| formula | case | theory | remark | T$_{low}$ of the atomic layer deposition window, scanned from 50 to 400 °C [°C] |
|---|---|---|---|---|
| thermal ALD of nickel on Ni(111) from nickelocene, then O$_{2}$ | doses: 10 Pa for 2 s then 100 Pa for 10 s, with 5 s purges | a mean-field microkinetic model on optB88-vdW//rev-vdW-DF2 (worse than guessing on published processes) | this model missed its lab check; the growth of metal is probably false, as such processes give oxides; the model has no sink for the precursor's carbon, so any that stays limits growth; saturation is unsure, as dense layers rebuild the surface | 250 |
| AB-type thermal ALD of PtSi (A = Pt(CH$_{2}$CHCH$_{2}$)$_{2}$, B = SiH$_{3}$Cl) on Si-terminated PtSi(011) (cell axes b < a < c) | doses: 10 Pa for 2 s then 100 Pa for 10 s, with 5 s purges | a mean-field microkinetic model on optB88-vdW//rev-vdW-DF2 (worse than guessing on published processes) | this model missed its lab check; growth from the precursor alone may be false; the model has no sink for the precursor's carbon, so any that stays limits growth; some by-products' volatility is assumed; saturation is unsure, as dense layers rebuild the surface | 250 |
| Pt(CH$_{3}$)$_{2}$(CO)$_{2}$/NH$_{3}$ thermal ALD process for Pt on Pt(111) | doses: 10 Pa for 2 s then 100 Pa for 10 s, with 5 s purges | a mean-field microkinetic model on rev-vdW-DF2 (worse than guessing on published processes) | this model missed its lab check; the model has no sink for the precursor's carbon, so any that stays limits growth; saturation is unsure, as dense layers rebuild the surface; rests on which adsorbates are assumed to crowd each other; the precursor may go on decomposing, so the real window may end far lower; the film may be impure | 300 |